Task: estimate the r2SCAN+rVV10 result for AlTiSe3 [Pnma].
Answer: density ρ 4.73 g/cm3, energy relative to the most stable decomposition products 4 meV/atom, energy of cohesion 4.53 eV/atom and total DOS at the Fermi energy 0.19 per eV per atom

Task: estimate the DFT-r2SCAN result for AlGaO<sub>3</sub> [Pna2<sub>1</sub>, orthorhombic].
Answer: cell volume per atom 10 Å3/atom

Q: What does DFT-r2SCAN give for PtZr<sub>3</sub>B<sub>3</sub> [Amm2, orthorhombic]?
A: The density ρ is 8.80 g/cm3, the energy of cohesion is 6.84 eV/atom and the total DOS at the Fermi energy is 0.437 per eV per atom.

Q: What does r2SCAN+rVV10 give for TaRuBiO<sub>7</sub> [P-1, triclinic]?
A: The largest local moment is 0.84 μ_B, the μ<sub>0M</sub> is 0.00 T and the energy by which FM order is favored over the best competing order is -33 meV per magnetic atom.

Q: What does r2SCAN+U give for MoInFeO<sub>6</sub> [P2<sub>1</sub>, monoclinic]?
A: The density ρ is 5.17 g/cm3 and the energy relative to the most stable decomposition products is 81 meV/atom.

Task: estimate the DFT-r2SCAN result for BiNb<sub>6</sub>Sb [Pm-3, cubic].
Answer: formation energy from the elements -0.2 eV/atom

Task: estimate the DFT-r2SCAN result for Al<sub>2</sub>BaGe [Pm, monoclinic].
Answer: cell volume per atom 25 Å3/atom

Q: What does r2SCAN+rVV10 give for Co2PdBi [P3]?
A: The density ρ is 10.76 g/cm3, the energy relative to the most stable decomposition products is 97 meV/atom, the energy of cohesion is 4.30 eV/atom and the total DOS at the Fermi energy is 0.60 per eV per atom.

Q: What does r2SCAN+rVV10 give for WHfO<sub>5</sub> [Pnma, orthorhombic]?
A: The formation energy from the elements is -2.9 eV/atom.

Task: estimate the DFT-r2SCAN result for a (0001)-oriented Ni<sub>3</sub>ScH surface [P6<sub>3</sub>/mmc, hexagonal] (NM calculation).
Answer: specific surface energy 1.7 J m⁻²

Q: What does DFT-HSE06 give for SrAg2F4 [P4/mmm]?
A: The theoretical smallest valence-to-conduction band separation at the same k-point is 2.53 eV and the bandgap calculated with spin–orbit coupling (SOC) is 2.33 eV.

Task: estimate the r2SCAN+rVV10 result for MgGe<sub>2</sub>Bi<sub>2</sub> [R-3m, rhombohedral].
Answer: cell volume per atom 26 Å3/atom